Simulation summary

With DFT-PBEsol, we obtain for monoclinic Fe2TeSeS2 [Pm, no. 6] a volume of 15.9 Å³ per atom.
Calculations on monoclinic AsSBr [P2_1/m, no. 11] with DFT (LDA) yield a volume of 23.7 Å³ per atom.
With DFT (r2SCAN), we obtain for tetragonal Sc2Rh4ZnCd [P4/mmm, no. 123] a volume of 15.6 Å³ per atom.
With DFT (r2SCAN), we obtain for tetragonal SrAgSn6 [P4/mmm, no. 123] a volume of 29.8 Å³ per atom.
With PET-OMAD-S (machine-learned potential), we obtain for Hf5ZrC2P2 [Amm2] a volume of 15.7 Å³ per atom.
Calculations on orthorhombic MgY3Ir3Zn2 [Amm2, no. 38] with DFT (r2SCAN) yield a volume of 19.4 Å³ per atom.
With PET-MAD-S 1.6 (machine-learned potential), we obtain for hexagonal FrZnAs [P-6m2, no. 187] a volume of 32.2 Å³ per atom.
Calculations on orthorhombic La4CoBi2 [Cmmm, no. 65] with AM05 yield a volume of 29.5 Å³ per atom.
With DFT (r2SCAN), we obtain for triclinic Sb2InSe4Cl [P-1, no. 2] a volume of 27.4 Å³ per atom.
With DFT-PBEsol, we obtain for tetragonal Lu2Cu2In [P4/mbm, no. 127] a volume of 19.2 Å³ per atom.
With PET-OMat-S+D3(BJ) (machine-learned potential), we obtain for tetragonal InGaSbAlAs4 [I-4, no. 82] a volume of 26.8 Å³ per atom.
Calculations on orthorhombic VPd2Cu [Cmmm, no. 65] with PET-MAD-S 1.6 (machine-learned potential) yield a volume of 13.7 Å³ per atom.